Calculated properties

Task: estimate the WC result for the (110) tetragonal CoNiAl2 surface [#123] (8.0 Å thin film).
Answer: near-Fermi-level density of states (DOS, window half-width ≈ 0.2 eV) 0.608 states/eV per atom

Task: estimate the MACE-MPA-0 (machine-learned potential) result for a neutral P vacancy (V_{P}) in rhombohedral Al2NP [#160] (28-atom supercell, referenced to the pure elements).
Answer: defect formation enthalpy ΔH_f 1.68 eV

Task: estimate the DFT-LDA result for a substitutional In impurity at the Ge site (In_{Ge}) (next to 3 S and 3 Se) in trigonal Ge3SSeTe [#156] (substitution level 1/12).
Answer: substitution energy -0.16 eV

Task: estimate the HSE06 hybrid DFT result for a neutral Mo vacancy (V_{Mo}) (next to 3 S and 3 Se) in trigonal Mo2SSe3 [#156] (24-site supercell) (remark: doubtful: the moment doesn't fit the electron count, so bands are partly filled on this k-mesh).
Answer: calculated gap between the highest occupied and lowest unoccupied levels 0.000 eV, M_tot per cell 1.5 μ_B and largest atomic spin magnetic moment 0.240 μ_B